perovskite calcium tin oxide by r2SCAN+U (on a learned potential's structures, which DFT didn't relax again where its forces were small, with any size correction from that potential's own relaxations) → 3D O vacancy migration barrier 0.82 eV
cubic perovskite RbPaO$_{3}$ by r2SCAN (on a learned potential's structures, which DFT didn't relax again where its forces were small, with any size correction from that potential's own relaxations) → 3D O vacancy migration barrier 0.88 eV